Calculated properties

- Σ31 (651)[-111] symmetric tilt grain boundary in bcc Ta: DFT-r2SCAN (remark: not checked against measurements) work of separation of the perfect crystal along the grain boundary planes 5.46 J/m^2
- the Σ31 (651)[-111] symmetric tilt grain boundary in bcc Fe: DFT-r2SCAN (remark: not checked against measurements) work of separation of the perfect crystal along the grain boundary planes 5.19 J/m^2
- Σ43 (335)[1-10] symmetric tilt grain boundary in fcc Au: DFT-r2SCAN (remark: not checked against measurements) work of separation of the perfect crystal along the grain boundary planes 1.93 J/m^2
- Σ67 (337)[1-10] symmetric tilt grain boundary in rock-salt ZrN: DFT-r2SCAN (remark: not checked against measurements) work of separation of the perfect crystal along the grain boundary planes 4.97 J/m^2